Calculated properties

DFT-HSE06 run on alpha-Al2O3 [R-3c], C on Al's site next to interstitial H, charge +1, spin 1/2, about C1 symmetry, nucleus: Al with 6 O at 1.76 to 2.17 Å, 3.14 Å from the atom with the most spin (remark: this charge is never the stable one; the isotropic part lacks core polarization) finished: principal ²⁷Al hyperfine coupling of smallest magnitude = 12.1 MHz, ²⁷Al principal hyperfine constant A_ii (middle in magnitude) = 12.3 MHz, ²⁷Al principal hyperfine constant A_ii (largest in magnitude) = 16.5 MHz